First-principles data

Q: What does hybrid DFT (HSE06) give for CsMgScS3 in Cmcm, no. 63?
A: The calculated band gap is 3.30 eV.

Task: estimate the DFT (r2SCAN) result for Zr2ZnIn3 in Cmmm.
Answer: permittivity at 633 nm (ε1) 6.7 and permittivity at 633 nm (ε2) 21

Task: estimate the DFT (r2SCAN) result for Ti3NiZn2 in P4/mmm, no. 123.
Answer: reflectance (450 nm) 47 %, reflectance (550 nm) 49 %, reflectance (633 nm) 53 % and reflectance (650 nm) 53 %

Q: What does r²SCAN+rVV10 shifted to the HSE06 gap give for In2SiS3 in P-1?
A: The calculated onset above band gap is 0.51 eV, the onset of direct absorption at 10 per μm is 1.90 eV, the direct absorption at 589 nm is 15 per μm and the efficiency of an ideal solar cell 0.5 μm thick by direct absorption is 23.2 %.

Q: What does r²SCAN+rVV10 give for Sr2CoN in P4/mmm, no. 123?
A: The plasma frequency is 1.72 eV, the rms Fermi velocity is 2.35 ×10⁵ m/s, the resistivity times mean free path is 41.1 ×10⁻¹⁶ Ω m², the lowest plasma frequency is 1.60 eV, the highest plasma frequency is 1.78 eV and the resistivity times mean free path along best axis is 38.1 ×10⁻¹⁶ Ω m².

Task: estimate the DFT (r2SCAN) result for Ba2Mg12Ag5 in R-3m.
Answer: field gradient Vzz (Ba) 4.55 ×10²¹ V/m², field gradient's asymmetry (Ba) 0.00, quadrupole coupling size (Ba) 25.9 MHz and highest NQR line (Ba) 13.0 MHz

Task: estimate the r²SCAN+rVV10 result for In2GaF5 in I4mm, no. 107.
Answer: electron density of states mass 1.2 m_e, effective density of conduction states at 300 K 3.2e+19 per cm³, distance to the next conduction band 1.21 eV, hole mass 1.5 m_e, hole density of states mass 1.5 m_e and effective density of valence states at 300 K 4.5e+19 per cm³

Task: estimate the r²SCAN+U+rVV10 result for KNaMoBr6 in P-31c, no. 163.
Answer: effective density of valence states at 300 K 1.4e+20 per cm³, distance to the next valence band of its spin 0.00 eV and distance to the valence top of the other spin 0.31 eV

Q: What does DFT (r2SCAN) give for Tl2CoNp3O12 in C2/m?
A: The energy above hull is 82 meV/atom, the cohesive energy is 5.40 eV/atom, the density is 7.72 g/cm³ and the formation energy with spin-orbit coupling is -2.317 eV/atom.

Task: estimate the DFT (r2SCAN) result for Sc2MgCu2 in P4/mbm, no. 127 (remark: metallic, and in good metals electrons carry most of the heat).
Answer: bulk over shear modulus 3.65, longitudinal sound speed 4.96 km/s, transverse sound speed 2.22 km/s, mean sound speed 2.50 km/s, Debye temperature 283 K and minimum lattice thermal conductivity 0.76 W/(m K)

Q: What does DFT (r2SCAN) give for AcGaF6 in R-3m?
A: The electron mass (in the ab plane) is 0.50 m_e and the electron mass (along c) is 0.47 m_e.

Q: What does DFT (r2SCAN) give for BaScIn2 in P4/mmm, no. 123?
A: The permittivity at 633 nm (ε1) is -5.0 and the permittivity at 633 nm (ε2) is 20.